Simulation summary

Cu$_3$LiNa$_2$C$_6$ [R32], on the lattice of Na2LiAu3C6 by DFT (r2SCAN) (remark: doubtful) -> directionally averaged hole effective mass (harmonic mean) 1.905 m_e
Zr$_5$SSe$_9$ [P3m1] by DFT (r2SCAN) -> directionally averaged hole effective mass (harmonic mean) 0.358 m_e
C$_{15}$H$_{30}$InN$_3$O$_3$S$_3$ [P$\bar{1}$] by DFT (LDA) (remark: doubtful) -> directionally averaged hole effective mass (harmonic mean) 4.808 m_e
C$_{18}$H$_{16}$N$_2$O$_4$ [P$\bar{1}$], at 3 GPa by r2SCAN+D3(BJ)-ATM (remark: doubtful) -> directionally averaged hole effective mass (harmonic mean) 3.660 m_e
Pb3MgS4 [P4/mmm], +2% biaxial strain in the (001) plane by DFT (r2SCAN) -> directionally averaged hole effective mass (harmonic mean) 0.161 m_e, strain energy 8.370 meV atom⁻¹, avg. in-plane stress (+ = tension) 2.603 GPa
CdAg$_2$SiSeTe$_3$ [P1], P1 order with 42% unlike pairs by DFT (r2SCAN) -> directionally averaged hole effective mass (harmonic mean) 0.275 m_e, energy measured from that of the Cm ordering with an unlike-pair fraction of 50% 2.529 meV atom⁻¹
In2Ga4SeS5 [Cm], +5.4% shear strain between [010] and [100] by PBEsol+D3(BJ) -> directionally averaged hole effective mass (harmonic mean) 0.318 m_e
B$_6$P$_5$As [Cm], +3.38% shear strain between [001] and [010] by DFT (PBEsol) -> directionally averaged hole effective mass (harmonic mean) 0.272 m_e, strain energy 6.861 meV atom⁻¹, shear stress 5.465 GPa